{"formula": "lithium tantalate (LiTaO3)", "sg": "R3c", "case": "LiNbO3-type phase, stretched in the [10-11] direction under uniaxial stress conditions", "xc": "DFT-r2SCAN", "remark": "past the first instability in r2SCAN", "distance between the Li-O neighbours that the load stretches most (at 15% tensile strain) [Å]": 3.230, "distance between the Li-O neighbours that the load stretches most (at 17.5% tensile strain) [Å]": 3.487, "distance between the Li-O neighbours that the load stretches most (at 18.9% tensile strain) [Å]": 3.622, "distance between the Li-O neighbours that the load stretches most (at 20% tensile strain) [Å]": 3.736, "distance between the Li-O neighbours that the load stretches most (at 21.2% tensile strain) [Å]": 3.851, "distance between the Li-O neighbours that the load stretches most (at 22.5% tensile strain) [Å]": 3.975}
{"formula": "LN (LiNbO3)", "sg": "R3c", "case": "LiNbO3-type phase, stretched in the [2-1-10] direction under uniaxial stress conditions", "xc": "DFT-r2SCAN", "distance between the Li-O neighbours that the load stretches most (at 0% tensile strain) [Å]": 2.049, "distance between the Li-O neighbours that the load stretches most (at 1% tensile strain) [Å]": 2.074, "distance between the Li-O neighbours that the load stretches most (at 2.5% tensile strain) [Å]": 2.115, "distance between the Li-O neighbours that the load stretches most (at 5% tensile strain) [Å]": 2.191, "distance between the Li-O neighbours that the load stretches most (at 6.2% tensile strain) [Å]": 2.270, "distance between the Li-O neighbours that the load stretches most (at 7.5% tensile strain) [Å]": 2.355}